Relaxed structures from a DFT study of the reaction O-Al(acac)2* + H2O + H2O → O-Al(OH)(acac)* + Hacac + H2O (co-reactant's ligand exchange; following O-H* + Al(acac)3 → O-Al(acac)2* + Hacac; the grafted Al is bonded to one O of the surface) on α-cristobalite SiO2(101) with 4.9 single silanols per nm²

They can include metastable forms, forms that only their symmetry keeps from distorting, and reference structures, such as a clean host or a free molecule. Many lattices were held, and may come from another functional. Learned potentials proposed many of the starting structures, and made any amorphous part.

A slab (1 Al, 10 C, 33 H, 70 O and 32 Si atoms), relaxed in r2SCAN+rVV10 with the first 40 atoms held:
146
Lattice="12.8567 0 0 -2.0524 12.6918 0 0 0 25" pbc="T T F"
H 7.08 2.814 6
H 3.353 5.987 6
H -0.375 9.16 6
H 8.755 12.333 6
H 1.73 0.184 6.474
H 10.859 3.357 6.474
H 7.132 6.53 6.474
H 3.405 9.703 6.474
O 5.86 1.102 7.332
O 2.133 4.275 7.332
O 11.262 7.448 7.332
O 7.535 10.621 7.332
Si 6.589 2.542 7.355
Si 2.862 5.715 7.355
Si -0.866 8.888 7.355
Si 8.264 12.061 7.355
Si 2.254 0.294 7.843
O 9.266 0.518 7.774
Si 11.383 3.467 7.843
O 5.539 3.691 7.774
Si 7.656 6.64 7.843
O 1.812 6.864 7.774
Si 3.929 9.813 7.843
O 10.942 10.037 7.774
O 0 2.816 7.898
O 9.129 5.989 7.898
O 5.402 9.162 7.898
O 1.675 12.335 7.898
Si 5.232 0.017 8.345
O 2.383 1.84 8.29
Si 1.505 3.19 8.345
O 11.512 5.013 8.29
Si 10.634 6.363 8.345
O 7.785 8.186 8.29
Si 6.907 9.536 8.345
O 4.058 11.358 8.29
O 7.806 2.577 8.414
O 4.078 5.75 8.414
O 0.351 8.923 8.414
O 9.48 12.096 8.414
Si 9.107 1.719 8.855
O 10.408 2.677 8.866
Si 5.376 4.893 8.857
O 6.681 5.847 8.867
Si 1.648 8.064 8.853
O 2.955 9.016 8.867
Si 10.786 11.241 8.853
O -0.774 12.201 8.864
O 5.199 0.654 9.83
O 1.547 3.884 9.79
O 10.623 6.996 9.834
O 6.959 10.148 9.83
O 1.417 7.485 10.342
O 8.937 1.139 10.357
O 5.177 4.34 10.366
O 10.638 10.68 10.362
O 0.084 2.203 11.157
Si 0.844 3.636 11.207
Si 4.57 0.443 11.303
O 9.137 5.401 11.304
Si 9.957 6.798 11.29
O 5.4 8.587 11.29
Si 6.25 9.968 11.26
O 1.757 11.71 11.361
O -0.208 4.823 11.508
O 5.282 11.241 11.482
O 8.977 8.038 11.629
O 3.559 1.656 11.659
Si 9.41 1.382 11.889
Si 5.63 4.563 11.907
Si 1.901 7.689 11.874
Si -1.748 10.927 11.895
O 3.371 7.049 12.07
O 10.897 0.815 12.165
O 9.483 2.954 12.235
O 7.091 3.933 12.171
O -0.306 10.297 12.224
O -1.638 12.503 12.249
Si 12.453 1.198 12.337
O 1.996 3.694 12.331
O 5.755 6.132 12.287
O 2.037 9.243 12.267
O 5.794 0.515 12.366
Si 8.636 4.319 12.409
O 11.128 6.785 12.411
Si 4.892 7.494 12.381
O 7.387 9.969 12.412
Si 1.261 10.652 12.506
Si -0.413 5.893 12.707
Si 5.042 12.301 12.685
Si 3.283 2.812 12.765
O 0.858 6.891 12.831
Si 8.756 9.176 12.767
O 9.994 10.209 12.826
O 8.387 0.571 12.854
O 4.575 3.789 12.867
O -0.128 1.952 13.762
O 8.83 4.919 13.907
O 5.129 8.089 13.88
O 1.618 11.232 13.94
H 4.928 9.023 14.024
O 4.762 11.448 14.046
H 0.803 1.932 14.062
H -0.468 4.143 14.099
O -0.713 5.081 14.092
O 2.803 2.207 14.186
H 9.745 5.073 14.181
H 3.809 11.323 14.204
O 8.636 8.532 14.256
H 7.88 7.95 14.395
H 9.634 12.052 14.644
H 3.284 1.515 14.696
H 5.558 2.651 15.236
H 0.17 7.157 15.416
C 10.069 12.119 15.647
H 11.266 7.324 15.671
H 10.316 9.485 15.7
C -1.505 11.351 15.681
Al 1.341 11.354 15.695
O -0.414 12.022 15.652
O 4.038 0.441 15.761
C -1.567 9.954 15.751
H 12.287 0.478 15.878
C -0.451 9.136 15.867
O 0.76 9.578 15.92
C -0.606 7.66 15.994
O 3.036 10.723 16.235
C 5.1 0.894 16.332
C 5.304 2.372 16.266
H 5.844 10.498 16.304
H 9.341 11.678 16.331
H 4.377 2.895 16.51
C 3.992 11.374 16.779
C 6.054 0.072 16.927
H 6.111 2.7 16.919
H -0.464 7.373 17.043
C 5.189 10.573 17.18
H 6.92 0.537 17.378
H 1.61 8.923 17.422
H 4.895 9.557 17.452
O 1.1 11.542 17.755
H 5.751 11.042 17.988
H 0.195 11.771 17.988
H 1.311 10.673 18.188
O 1.697 9.022 18.394
H 2.623 8.846 18.584

A slab (1 Al, 10 C, 33 H, 70 O and 32 Si atoms), relaxed in r2SCAN+rVV10 with the first 40 atoms held:
146
Lattice="12.8567 0 0 -2.0524 12.6918 0 0 0 25" pbc="T T F"
H 7.08 2.814 6
H 3.353 5.987 6
H -0.375 9.16 6
H 8.755 12.333 6
H 1.73 0.184 6.474
H 10.859 3.357 6.474
H 7.132 6.53 6.474
H 3.405 9.703 6.474
O 5.86 1.102 7.332
O 2.133 4.275 7.332
O 11.262 7.448 7.332
O 7.535 10.621 7.332
Si 6.589 2.542 7.355
Si 2.862 5.715 7.355
Si -0.866 8.888 7.355
Si 8.264 12.061 7.355
Si 2.254 0.294 7.843
O 9.266 0.518 7.774
Si 11.383 3.467 7.843
O 5.539 3.691 7.774
Si 7.656 6.64 7.843
O 1.812 6.864 7.774
Si 3.929 9.813 7.843
O 10.942 10.037 7.774
O 0 2.816 7.898
O 9.129 5.989 7.898
O 5.402 9.162 7.898
O 1.675 12.335 7.898
Si 5.232 0.017 8.345
O 2.383 1.84 8.29
Si 1.505 3.19 8.345
O 11.512 5.013 8.29
Si 10.634 6.363 8.345
O 7.785 8.186 8.29
Si 6.907 9.536 8.345
O 4.058 11.358 8.29
O 7.806 2.577 8.414
O 4.078 5.75 8.414
O 0.351 8.923 8.414
O 9.48 12.096 8.414
Si 9.107 1.718 8.856
O 10.407 2.676 8.867
Si 5.376 4.893 8.858
O 6.682 5.846 8.867
Si 1.647 8.064 8.852
O 2.955 9.015 8.867
Si 10.786 11.241 8.853
O -0.774 12.201 8.864
O 5.206 0.668 9.823
O 1.552 3.881 9.791
O 10.629 6.991 9.836
O 6.961 10.149 9.831
O 1.407 7.485 10.34
O 8.932 1.139 10.359
O 5.176 4.345 10.369
O 10.633 10.679 10.361
O 0.081 2.199 11.147
Si 0.848 3.627 11.206
Si 4.575 0.432 11.291
O 9.146 5.389 11.304
Si 9.966 6.787 11.292
O 5.423 8.565 11.281
Si 6.263 9.951 11.265
O 1.771 11.693 11.308
O -0.201 4.815 11.51
O 5.284 11.211 11.508
O 8.989 8.028 11.634
O 3.554 1.632 11.667
Si 9.405 1.371 11.893
Si 5.628 4.556 11.912
Si 1.902 7.685 11.869
Si -1.745 10.926 11.892
O 3.373 7.041 12.045
O 10.895 0.807 12.159
O 9.478 2.942 12.248
O 7.092 3.93 12.168
O -0.299 10.298 12.208
O -1.637 12.502 12.243
Si 12.45 1.194 12.327
O 1.999 3.675 12.333
O 5.749 6.121 12.311
O 2.043 9.238 12.264
O 5.797 0.5 12.356
Si 8.637 4.312 12.41
O 11.136 6.772 12.415
Si 4.888 7.487 12.377
O 7.402 9.953 12.416
Si 1.271 10.654 12.47
Si -0.401 5.883 12.711
Si 5.038 12.285 12.698
Si 3.285 2.793 12.769
O 0.865 6.885 12.832
Si 8.774 9.164 12.775
O 10.009 10.202 12.835
O 8.386 0.554 12.858
O 4.578 3.769 12.865
O -0.132 1.956 13.751
O 8.831 4.92 13.907
O 5.092 8.107 13.87
O 1.639 11.279 13.884
H 4.905 9.048 13.985
H 0.792 1.915 14.063
H -0.459 4.125 14.089
O -0.694 5.066 14.094
O 4.728 11.452 14.067
O 2.807 2.199 14.195
H 9.748 5.05 14.186
H 3.767 11.343 14.195
O 8.667 8.511 14.261
H 7.945 7.884 14.386
H 3.26 1.488 14.698
H 9.552 12.195 14.686
H 11.131 7.43 15.208
H 5.532 2.544 15.344
O -0.509 12.038 15.503
H 0.005 7.143 15.55
O 0.575 9.546 15.639
Al 1.216 11.31 15.611
C -1.617 11.422 15.712
C 9.984 12.234 15.692
O 3.943 0.374 15.81
C -0.635 9.168 15.798
H 12.239 0.586 15.925
C -0.884 7.695 15.852
C 11.142 10.046 15.927
H 10.152 9.618 16.03
O 2.872 10.61 16.229
C 5.012 0.779 16.395
C 5.261 2.251 16.366
H 5.389 9.846 16.428
H 9.239 11.817 16.373
H 4.347 2.795 16.615
C 3.836 11.224 16.818
H -1.168 7.4 16.869
H 6.072 2.542 17.032
C 3.887 12.608 16.978
H 2.282 9.043 17.287
C 4.958 10.361 17.292
H 6.81 0.346 17.453
O 0.846 11.319 17.659
H 5.737 10.934 17.793
H -0.095 11.406 17.849
H 4.571 9.594 17.969
H 1.134 10.447 18.033
H 1.365 8.126 18.104
O 1.931 8.901 18.186

A slab (1 Al, 10 C, 33 H, 70 O and 32 Si atoms), relaxed in r2SCAN+rVV10 with the first 40 atoms held:
146
Lattice="12.8567 0 0 -2.0524 12.6918 0 0 0 25" pbc="T T F"
H 7.08 2.814 6
H 3.353 5.987 6
H -0.375 9.16 6
H 8.755 12.333 6
H 1.73 0.184 6.474
H 10.859 3.357 6.474
H 7.132 6.53 6.474
H 3.405 9.703 6.474
O 5.86 1.102 7.332
O 2.133 4.275 7.332
O 11.262 7.448 7.332
O 7.535 10.621 7.332
Si 6.589 2.542 7.355
Si 2.862 5.715 7.355
Si -0.866 8.888 7.355
Si 8.264 12.061 7.355
Si 2.254 0.294 7.843
O 9.266 0.518 7.774
Si 11.383 3.467 7.843
O 5.539 3.691 7.774
Si 7.656 6.64 7.843
O 1.812 6.864 7.774
Si 3.929 9.813 7.843
O 10.942 10.037 7.774
O 0 2.816 7.898
O 9.129 5.989 7.898
O 5.402 9.162 7.898
O 1.675 12.335 7.898
Si 5.232 0.017 8.345
O 2.383 1.84 8.29
Si 1.505 3.19 8.345
O 11.512 5.013 8.29
Si 10.634 6.363 8.345
O 7.785 8.186 8.29
Si 6.907 9.536 8.345
O 4.058 11.358 8.29
O 7.806 2.577 8.414
O 4.078 5.75 8.414
O 0.351 8.923 8.414
O 9.48 12.096 8.414
Si 9.107 1.719 8.854
O 10.408 2.677 8.866
Si 5.376 4.893 8.857
O 6.681 5.847 8.867
Si 1.648 8.064 8.852
O 2.954 9.016 8.867
Si 10.787 11.24 8.855
O -0.775 12.203 8.864
O 5.204 0.661 9.825
O 1.548 3.889 9.788
O 10.622 6.998 9.834
O 6.947 10.155 9.829
O 1.419 7.476 10.339
O 8.939 1.139 10.356
O 5.177 4.336 10.365
O 10.647 10.679 10.365
O 0.078 2.218 11.154
Si 0.841 3.649 11.203
Si 4.573 0.452 11.297
O 9.13 5.418 11.313
Si 9.958 6.811 11.293
O 5.405 8.593 11.301
Si 6.249 9.977 11.267
O 1.762 11.72 11.355
O -0.208 4.837 11.505
O 5.277 11.245 11.506
O 3.556 1.665 11.644
O 8.987 8.057 11.633
Si 9.412 1.392 11.886
Si 5.634 4.561 11.904
Si 1.908 7.688 11.868
Si -1.739 10.935 11.899
O 3.377 7.048 12.068
O 10.898 0.822 12.167
O 9.492 2.967 12.22
O 7.093 3.928 12.17
O 2.047 9.245 12.242
O -0.295 10.312 12.237
O -1.629 12.516 12.232
Si 12.453 1.203 12.326
O 1.992 3.701 12.33
O 5.763 6.13 12.277
O 5.794 0.534 12.36
Si 8.636 4.325 12.409
O 11.13 6.796 12.412
Si 4.898 7.49 12.383
O 7.396 9.989 12.407
Si 1.278 10.654 12.499
Si -0.41 5.906 12.708
Si 5.041 12.323 12.696
Si 3.282 2.818 12.751
O 0.863 6.899 12.831
Si 8.763 9.196 12.771
O 10.005 10.224 12.835
O 8.387 0.592 12.855
O 4.575 3.791 12.865
O -0.116 1.95 13.759
O 8.827 4.909 13.914
O 5.142 8.065 13.887
O 1.67 11.218 13.931
H 0.829 1.966 14.015
H -0.469 4.15 14.091
O -0.709 5.088 14.09
H 4.874 8.975 14.068
O 4.757 11.508 14.078
O 2.796 2.196 14.167
H 9.737 5.089 14.182
H 3.803 11.352 14.207
O 8.627 8.557 14.261
H 7.838 8.023 14.408
H 3.292 1.501 14.658
H 12.173 0.201 15.082
H 5.444 2.707 15.304
H 9.235 11.38 15.446
H 0.321 7.106 15.525
O -0.409 11.967 15.6
O 4.029 0.428 15.729
H 11.406 7.237 15.729
C -1.491 11.257 15.685
Al 1.359 11.308 15.683
C 10.078 12.013 15.724
H 10.383 9.38 15.774
C -1.512 9.874 15.788
C -0.36 9.085 15.897
O 0.823 9.556 15.904
C -0.483 7.608 16.064
C 5.187 2.4 16.325
H 5.828 10.542 16.344
O 3.066 10.75 16.258
C 5.035 0.916 16.366
H 1.585 0.88 16.615
H 4.235 2.877 16.568
C 3.986 11.421 16.828
H 9.911 12.363 16.752
C 5.978 0.12 17.017
H 5.971 2.746 16.996
H -0.365 7.363 17.126
C 5.204 10.66 17.237
H 6.808 0.61 17.508
O 1.775 1.249 17.5
H 4.926 9.662 17.58
O 1.008 11.587 17.732
H 0.929 1.552 17.843
H 0.506 12.429 17.864
H 5.787 11.182 17.996
H 1.825 11.684 18.235

A slab (1 Al, 10 C, 33 H, 70 O and 32 Si atoms), relaxed in r2SCAN+rVV10 with the first 40 atoms held:
146
Lattice="12.8567 0 0 -2.0524 12.6918 0 0 0 25" pbc="T T F"
H 7.08 2.814 6
H 3.353 5.987 6
H -0.375 9.16 6
H 8.755 12.333 6
H 1.73 0.184 6.474
H 10.859 3.357 6.474
H 7.132 6.53 6.474
H 3.405 9.703 6.474
O 5.86 1.102 7.332
O 2.133 4.275 7.332
O 11.262 7.448 7.332
O 7.535 10.621 7.332
Si 6.589 2.542 7.355
Si 2.862 5.715 7.355
Si -0.866 8.888 7.355
Si 8.264 12.061 7.355
Si 2.254 0.294 7.843
O 9.266 0.518 7.774
Si 11.383 3.467 7.843
O 5.539 3.691 7.774
Si 7.656 6.64 7.843
O 1.812 6.864 7.774
Si 3.929 9.813 7.843
O 10.942 10.037 7.774
O 0 2.816 7.898
O 9.129 5.989 7.898
O 5.402 9.162 7.898
O 1.675 12.335 7.898
Si 5.232 0.017 8.345
O 2.383 1.84 8.29
Si 1.505 3.19 8.345
O 11.512 5.013 8.29
Si 10.634 6.363 8.345
O 7.785 8.186 8.29
Si 6.907 9.536 8.345
O 4.058 11.358 8.29
O 7.806 2.577 8.414
O 4.078 5.75 8.414
O 0.351 8.923 8.414
O 9.48 12.096 8.414
Si 9.107 1.719 8.854
O 10.408 2.677 8.866
Si 5.376 4.893 8.857
O 6.681 5.847 8.867
Si 1.648 8.064 8.853
O 2.955 9.016 8.867
Si 10.786 11.241 8.854
O -0.774 12.202 8.864
O 5.198 0.648 9.833
O 1.55 3.887 9.789
O 10.62 6.998 9.834
O 6.961 10.149 9.829
O 1.417 7.484 10.342
O 8.936 1.14 10.356
O 5.178 4.339 10.366
O 10.641 10.68 10.364
O 0.082 2.21 11.151
Si 0.843 3.642 11.203
Si 4.57 0.445 11.308
O 9.128 5.412 11.31
Si 9.954 6.807 11.291
O 5.393 8.597 11.289
Si 6.247 9.976 11.257
O 1.755 11.716 11.381
O -0.209 4.829 11.502
O 5.284 11.254 11.47
O 8.979 8.051 11.632
O 3.562 1.664 11.655
Si 9.41 1.388 11.887
Si 5.629 4.568 11.907
Si 1.901 7.69 11.874
Si -1.748 10.933 11.898
O 3.371 7.051 12.07
O 10.897 0.822 12.161
O 9.483 2.962 12.225
O 7.088 3.936 12.179
O -0.308 10.302 12.234
O -1.633 12.512 12.241
Si 12.452 1.202 12.327
O 1.992 3.696 12.331
O 5.756 6.138 12.279
O 2.034 9.242 12.267
O 5.794 0.52 12.372
Si 8.634 4.324 12.411
O 11.128 6.792 12.409
Si 4.891 7.498 12.379
O 7.382 9.978 12.41
Si 1.26 10.651 12.521
Si -0.415 5.897 12.704
Si 5.045 12.306 12.68
Si 3.282 2.817 12.762
O 0.858 6.89 12.832
Si 8.753 9.19 12.768
O 9.99 10.223 12.83
O 8.386 0.58 12.854
O 4.57 3.799 12.867
O -0.126 1.957 13.755
O 8.834 4.914 13.913
O 5.133 8.09 13.878
H 0.808 1.951 14.046
H 4.929 9.024 14.025
O 1.622 11.208 13.961
O 4.775 11.441 14.035
H -0.474 4.143 14.093
O -0.72 5.081 14.085
O 2.801 2.203 14.18
H 9.749 5.071 14.183
H 3.825 11.312 14.204
O 8.63 8.551 14.259
H 7.861 7.987 14.405
H 3.288 1.512 14.685
H 12.224 0.225 15.101
H 5.607 2.629 15.128
H 0.315 7.122 15.413
H 9.278 11.391 15.4
H 10.424 9.378 15.607
O 4.073 0.443 15.741
H 11.414 7.246 15.697
C -1.476 9.872 15.704
C -1.452 11.271 15.688
Al 1.391 11.348 15.723
O -0.378 11.974 15.713
C 10.112 12.018 15.714
C -0.344 9.085 15.878
C -0.463 7.606 16.005
O 0.849 9.562 15.99
C 5.353 2.385 16.167
O 3.1 10.74 16.243
C 5.144 0.911 16.282
H 5.876 10.477 16.287
H 4.43 2.921 16.397
H 9.927 12.349 16.744
H 6.164 2.731 16.806
C 4.054 11.408 16.77
C 6.108 0.109 16.887
H -0.295 7.322 17.051
C 5.258 10.623 17.181
H 6.978 0.589 17.316
H 1.687 8.955 17.509
H 4.967 9.634 17.538
O 1.189 11.579 17.779
H 5.856 11.142 17.93
H 0.287 11.818 18.015
H 1.403 10.722 18.233
O 1.785 9.075 18.477
H 2.708 8.882 18.665

A slab (1 Al, 10 C, 29 H, 68 O and 32 Si atoms), relaxed in r2SCAN+rVV10 with the first 40 atoms held:
140
Lattice="12.8567 0 0 -2.0524 12.6918 0 0 0 25" pbc="T T F"
H 7.08 2.814 6
H 3.353 5.987 6
H -0.375 9.16 6
H 8.755 12.333 6
H 1.73 0.184 6.474
H 10.859 3.357 6.474
H 7.132 6.53 6.474
H 3.405 9.703 6.474
O 5.86 1.102 7.332
O 2.133 4.275 7.332
O 11.262 7.448 7.332
O 7.535 10.621 7.332
Si 6.589 2.542 7.355
Si 2.862 5.715 7.355
Si -0.866 8.888 7.355
Si 8.264 12.061 7.355
Si 2.254 0.294 7.843
O 9.266 0.518 7.774
Si 11.383 3.467 7.843
O 5.539 3.691 7.774
Si 7.656 6.64 7.843
O 1.812 6.864 7.774
Si 3.929 9.813 7.843
O 10.942 10.037 7.774
O 0 2.816 7.898
O 9.129 5.989 7.898
O 5.402 9.162 7.898
O 1.675 12.335 7.898
Si 5.232 0.017 8.345
O 2.383 1.84 8.29
Si 1.505 3.19 8.345
O 11.512 5.013 8.29
Si 10.634 6.363 8.345
O 7.785 8.186 8.29
Si 6.907 9.536 8.345
O 4.058 11.358 8.29
O 7.806 2.577 8.414
O 4.078 5.75 8.414
O 0.351 8.923 8.414
O 9.48 12.096 8.414
Si 9.107 1.718 8.856
O 10.408 2.676 8.867
Si 5.377 4.893 8.856
O 6.681 5.848 8.867
Si 1.649 8.064 8.851
O 2.954 9.017 8.867
Si 10.785 11.24 8.854
O -0.774 12.2 8.864
O 5.215 0.676 9.819
O 1.534 3.872 9.798
O 10.623 6.998 9.833
O 6.949 10.159 9.828
O 1.425 7.474 10.337
O 8.939 1.137 10.359
O 5.181 4.336 10.363
O 10.63 10.674 10.36
O 0.075 2.203 11.193
Si 0.84 3.633 11.222
Si 4.572 0.449 11.282
O 9.15 5.395 11.308
Si 9.96 6.798 11.29
O 5.422 8.576 11.288
Si 6.26 9.964 11.266
O 1.759 11.712 11.287
O -0.202 4.825 11.534
O 5.275 11.219 11.524
O 3.555 1.653 11.648
O 8.973 8.031 11.63
Si 9.409 1.375 11.893
Si 5.64 4.555 11.903
Si 1.918 7.686 11.865
Si -1.747 10.915 11.892
O 3.387 7.048 12.069
O 10.892 0.799 12.174
O 9.492 2.948 12.238
O 7.1 3.921 12.165
O 2.063 9.248 12.227
O -0.293 10.291 12.195
O -1.633 12.49 12.242
O 1.998 3.688 12.341
O 5.768 6.122 12.285
O 5.783 0.506 12.359
Si 12.447 1.176 12.355
Si 8.644 4.312 12.41
O 11.137 6.8 12.405
Si 4.91 7.486 12.381
O 7.406 9.975 12.408
Si 1.275 10.651 12.429
Si -0.404 5.914 12.719
Si 5.033 12.302 12.706
Si 3.291 2.809 12.76
O 0.87 6.907 12.829
Si 8.765 9.169 12.774
O 10.023 10.178 12.837
O 8.373 0.579 12.858
O 4.584 3.781 12.858
O -0.127 1.891 13.801
O 1.654 11.271 13.85
O 8.829 4.908 13.911
O 5.153 8.081 13.878
H 4.987 9.021 14.024
H 0.813 1.91 14.068
O -0.715 5.133 14.117
O 4.726 11.495 14.094
O 2.829 2.191 14.182
H -0.429 4.21 14.17
H 9.738 5.071 14.195
H 3.765 11.372 14.191
O 8.64 8.522 14.258
H 7.876 7.953 14.404
H 3.363 1.523 14.672
H 6.048 2.232 14.843
H 10.998 7.868 14.895
H -0.237 7.377 15.483
O 4.19 0.415 15.616
Al 1.302 11.385 15.554
C -1.112 7.991 15.685
O 0.506 9.711 15.666
H 12.328 0.744 15.8
C -0.728 9.426 15.793
C 5.718 2.196 15.889
H 4.884 2.897 15.974
H 10.115 10.076 16.138
C 11.146 10.397 16.055
O -0.2 12.217 16.106
C 5.263 0.81 16.198
C -1.399 11.731 16.238
H 6.544 2.512 16.525
C 12.465 0.031 16.619
H 11.266 7.657 16.611
O 2.601 10.762 16.661
H 9.46 12.243 16.841
C 3.947 12.667 17.041
C 3.625 11.323 17.203
H 4.951 9.684 17.326
H 6.897 0.36 17.503
H -0.048 0.601 17.487
C 4.496 10.415 18.003
H 5.282 10.952 18.531
H 3.883 9.85 18.71

A slab (1 Al, 5 C, 23 H, 67 O and 32 Si atoms), relaxed in r2SCAN+rVV10 with the first 40 atoms held:
128
Lattice="12.8567 0 0 -2.0524 12.6918 0 0 0 25" pbc="T T F"
H 7.08 2.814 6
H 3.353 5.987 6
H -0.375 9.16 6
H 8.755 12.333 6
H 1.73 0.184 6.474
H 10.859 3.357 6.474
H 7.132 6.53 6.474
H 3.405 9.703 6.474
O 5.86 1.102 7.332
O 2.133 4.275 7.332
O 11.262 7.448 7.332
O 7.535 10.621 7.332
Si 6.589 2.542 7.355
Si 2.862 5.715 7.355
Si -0.866 8.888 7.355
Si 8.264 12.061 7.355
Si 2.254 0.294 7.843
O 9.266 0.518 7.774
Si 11.383 3.467 7.843
O 5.539 3.691 7.774
Si 7.656 6.64 7.843
O 1.812 6.864 7.774
Si 3.929 9.813 7.843
O 10.942 10.037 7.774
O 0 2.816 7.898
O 9.129 5.989 7.898
O 5.402 9.162 7.898
O 1.675 12.335 7.898
Si 5.232 0.017 8.345
O 2.383 1.84 8.29
Si 1.505 3.19 8.345
O 11.512 5.013 8.29
Si 10.634 6.363 8.345
O 7.785 8.186 8.29
Si 6.907 9.536 8.345
O 4.058 11.358 8.29
O 7.806 2.577 8.414
O 4.078 5.75 8.414
O 0.351 8.923 8.414
O 9.48 12.096 8.414
Si 1.648 8.064 8.85
Si 10.776 11.24 8.841
Si 9.107 1.718 8.854
O 10.409 2.675 8.866
Si 5.378 4.893 8.854
O 6.682 5.848 8.867
O 2.955 9.015 8.868
O -0.773 12.189 8.869
O 5.273 0.676 9.818
O 1.559 3.816 9.831
O 10.661 6.996 9.831
O 6.922 10.162 9.837
O 8.94 1.125 10.349
O 1.424 7.476 10.338
O 10.522 10.658 10.324
O 5.185 4.325 10.354
O 0.158 2.086 11.217
O 1.894 11.588 11.164
Si 4.653 0.35 11.271
Si 0.929 3.51 11.279
O 9.295 5.275 11.257
Si 10.048 6.707 11.293
O 5.566 8.453 11.292
Si 6.34 9.877 11.314
O -0.107 4.693 11.649
O 3.592 1.5 11.677
O 9.017 7.881 11.692
O 5.31 11.042 11.746
O -0.247 10.151 11.841
Si -1.717 10.804 11.807
Si 9.459 1.305 11.875
Si 5.708 4.475 11.88
Si 1.976 7.638 11.85
O 7.189 3.857 12.043
O 3.451 6.999 11.977
O 10.937 0.681 12.086
Si 12.487 1.04 12.341
O 9.579 2.865 12.272
O 5.809 6.023 12.339
O 2.107 9.188 12.284
Si 1.261 10.573 12.264
O -1.58 12.355 12.253
O 5.834 0.399 12.374
O 2.083 3.508 12.411
Si 8.722 4.232 12.364
O 11.24 6.721 12.39
Si 4.968 7.398 12.372
O 7.542 9.895 12.396
O 8.432 0.518 12.842
Si 3.41 2.661 12.796
O 4.695 3.644 12.827
Si -0.312 5.847 12.763
O 0.969 6.836 12.84
Si 8.865 9.056 12.799
O 10.16 10.023 12.829
Si 5.085 12.237 12.817
O 1.319 11.294 13.674
O -0.165 1.708 13.82
O 8.833 4.885 13.848
O 5.126 8.003 13.874
H 4.857 8.915 14.036
H 0.713 1.592 14.211
H 9.724 5.047 14.183
O -0.625 5.164 14.212
O 3.093 2.043 14.262
H -0.352 4.244 14.312
O 8.743 8.473 14.311
O 4.815 11.586 14.279
H 7.999 7.885 14.479
H 3.749 1.487 14.721
H 4.108 11.994 14.805
H 9.855 12.163 14.896
Al 1.169 11.545 15.338
H 1.01 7.378 15.493
O -0.523 11.984 15.735
O 4.437 0 15.778
H 9.31 10.698 15.762
C -1.431 11.058 15.79
C 10.016 11.526 15.77
H 10.905 8.995 15.862
C -1.128 9.696 15.895
C 0.16 9.201 16.117
O 1.212 9.96 16.161
C 0.406 7.752 16.327
H -0.514 7.173 16.377
H 9.843 12.161 16.646
H 4.602 0.287 16.677
H 0.999 7.609 17.235

A slab (1 Al, 5 C, 23 H, 67 O and 32 Si atoms), relaxed in r2SCAN+rVV10 with the first 40 atoms held:
128
Lattice="12.8567 0 0 -2.0524 12.6918 0 0 0 25" pbc="T T F"
H 7.08 2.814 6
H 3.353 5.987 6
H -0.375 9.16 6
H 8.755 12.333 6
H 1.73 0.184 6.474
H 10.859 3.357 6.474
H 7.132 6.53 6.474
H 3.405 9.703 6.474
O 5.86 1.102 7.332
O 2.133 4.275 7.332
O 11.262 7.448 7.332
O 7.535 10.621 7.332
Si 6.589 2.542 7.355
Si 2.862 5.715 7.355
Si -0.866 8.888 7.355
Si 8.264 12.061 7.355
Si 2.254 0.294 7.843
O 9.266 0.518 7.774
Si 11.383 3.467 7.843
O 5.539 3.691 7.774
Si 7.656 6.64 7.843
O 1.812 6.864 7.774
Si 3.929 9.813 7.843
O 10.942 10.037 7.774
O 0 2.816 7.898
O 9.129 5.989 7.898
O 5.402 9.162 7.898
O 1.675 12.335 7.898
Si 5.232 0.017 8.345
O 2.383 1.84 8.29
Si 1.505 3.19 8.345
O 11.512 5.013 8.29
Si 10.634 6.363 8.345
O 7.785 8.186 8.29
Si 6.907 9.536 8.345
O 4.058 11.358 8.29
O 7.806 2.577 8.414
O 4.078 5.75 8.414
O 0.351 8.923 8.414
O 9.48 12.096 8.414
Si 10.776 11.24 8.841
Si 9.107 1.718 8.854
O 10.409 2.675 8.866
Si 5.378 4.893 8.853
O 6.682 5.848 8.867
Si 1.648 8.064 8.85
O 2.955 9.016 8.868
O -0.773 12.189 8.869
O 5.272 0.676 9.818
O 1.558 3.818 9.831
O 10.66 6.996 9.831
O 6.923 10.165 9.836
O 8.939 1.124 10.349
O 1.428 7.477 10.339
O 10.52 10.658 10.323
O 5.186 4.325 10.353
O 0.157 2.089 11.214
O 1.893 11.592 11.17
Si 4.653 0.353 11.272
Si 0.928 3.513 11.279
O 9.296 5.277 11.261
Si 10.049 6.708 11.294
O 5.566 8.455 11.288
Si 6.34 9.88 11.312
O 3.593 1.504 11.677
O -0.107 4.696 11.65
O 9.018 7.883 11.694
O 5.309 11.044 11.745
O -0.248 10.151 11.839
Si -1.717 10.805 11.805
Si 9.459 1.304 11.874
Si 5.709 4.477 11.879
Si 1.979 7.64 11.852
O 7.189 3.857 12.045
O 3.453 7.003 11.982
O 10.937 0.68 12.082
O -1.579 12.356 12.249
Si 12.487 1.042 12.337
O 9.579 2.864 12.271
O 5.813 6.025 12.335
O 2.108 9.191 12.284
Si 1.259 10.573 12.267
O 5.836 0.403 12.374
O 2.082 3.51 12.411
Si 8.723 4.232 12.366
O 11.241 6.725 12.39
Si 4.972 7.401 12.37
O 7.542 9.898 12.394
O 8.434 0.517 12.843
Si 3.41 2.666 12.796
O 4.694 3.649 12.827
Si -0.311 5.851 12.764
O 0.971 6.838 12.841
Si 8.865 9.059 12.8
O 10.161 10.026 12.829
Si 5.084 12.238 12.816
O 1.311 11.289 13.679
O -0.166 1.71 13.816
O 8.835 4.88 13.852
O 5.14 8.008 13.87
H 4.866 8.919 14.033
H 0.708 1.584 14.214
H 9.726 5.05 14.183
O -0.625 5.171 14.214
O 3.094 2.048 14.263
H -0.344 4.255 14.322
O 8.74 8.48 14.312
O 4.81 11.587 14.278
H 7.984 7.907 14.484
H 3.751 1.499 14.726
H 4.097 11.992 14.8
H 9.828 12.241 14.882
Al 1.139 11.568 15.336
H 0.913 7.405 15.547
H 9.268 10.764 15.724
C 9.977 11.59 15.747
O -0.556 12.029 15.702
O 4.417 0.012 15.78
C -1.473 11.113 15.778
H 10.844 9.058 15.901
C -1.182 9.752 15.92
C 0.1 9.25 16.154
O 1.16 9.998 16.188
C 0.328 7.8 16.386
H -0.6 7.237 16.458
H 9.797 12.211 16.631
H 4.586 0.288 16.681
H 0.932 7.663 17.286
